Computed values

formula & symmetry & case & method & electronic density of states near the Fermi level (within about 0.4 eV) [states/eV per atom] \\
\hline
NbVAl$_2$ & #123 & - & PBEsol & 0.670 \\
ZrPdZn$_{11}$ & #2 & Pd$_{Zn}^{×}$ (next to 1 Pd, 9 Zn and 2 Zr), supercell of 26 atoms & PBEsol & 0.343 \\